Simulation summary

the study of a defect (r2SCAN, against HSE06's band edges) run on Ca3Al2P4 (C2/c), interstitial H finished: defect formation energy at mid-gap under the most favorable growth conditions = 1.53 eV, formation energy of interstitial H⁺ with the Fermi level at the valence band maximum = 0.57 eV
the study of a defect (r2SCAN+rVV10, against HSE06's band edges, with one trapped carrier's self-interaction removed) run on monoclinic Ba2Bi2O5 (P21/c), interstitial H finished: defect formation energy at mid-gap under the most favorable growth conditions = 0.07 eV